- C49 TiSi2 (Cmcm), (001) surface, 5.4 Å film: DFT (PBE) mean distance to the nearest neighbour 2.495 Å, distance between the film's outermost nuclei 3.791 Å, shortest distance between two atoms 2.380 Å
- platinum(IV) sulfide (P-3m1), freestanding sheet, number of layers: 4: hybrid DFT (HSE06) ionization energy 5.72 eV
- antimony(III) selenide, freestanding sheet: PBEsol+D3(BJ) calculated band gap 0.86 eV
- CoNiGeSi (P2₁), (001) surface, 4.6 Å thick film: DFT-LDA (remark: doubtful: it includes the strain energy of another functional's geometry) surface energy 1.68 J/m2